At the PBEsol at r2SCAN's lattice level, the C_O-La_Hf associate in o-HfO2 (#29) (charge state +1, 4-fold coordinated O site, C1 symmetry) shows an average C–O bond length over 2 bonds to the defect C of 1.493 Å.